First-principles data

## amorphous multicomponent oxide with In, Ga and Zn cations in a mole ratio of 4:1:1, interstitial H (charge -1; with two electrons trapped on metals)
r²SCAN results
remark: not checked against measurements; a learned potential made the glass; with the core hole its sign may differ; some sites may ionize in a larger cell; some sites aren't minima in HSE06; most sites include a lasting rearrangement of the glass; most sites are probably less stable than at charge +1
spread (1σ) of the initial-state O 1s BE shift among 30 sites, each the average over O within 4 Å of the defect not in hydroxyls, relative to the same atoms in the defect-free structure: 0.09 eV

## In-Zn-O in the amorphous phase (In:Zn at. ratio 5:1), O vacancy holding one H (charge +1)
r²SCAN results
remark: not checked against measurements; a learned potential made the glass; with the core hole its sign may differ; some sites include a lasting rearrangement of the glass
site-to-site 1σ variation in the initial-state O 1s CLS for 21 sites, each an average over O within 4 Å of the defect, relative to the same atoms without the defect: 0.08 eV

## amorphous multicomponent oxide with In, Ga and Zn cations in a mole ratio of 5:1:6, O vacancy holding two H (charge +2)
r²SCAN results
remark: not checked against measurements; a learned potential made the glass; with the core hole its sign may differ; some sites include a lasting rearrangement of the glass
spread (1σ) of the initial-state O 1s BE shift among 7 sites, each the average over O within 4 Å of the defect not in hydroxyls, relative to the same atoms in the defect-free structure: 0.10 eV

## amorphous Ga-Zn oxide (Ga:Zn = 1:1), O vacancy (charge +2)
r²SCAN results
remark: not checked against measurements; a learned potential made the glass; with the core hole its sign may differ; most sites include a lasting rearrangement of the glass
site-to-site 1σ variation in the initial-state O 1s CLS for 36 sites, each an average over O within 4 Å of the defect, relative to the same atoms without the defect: 0.14 eV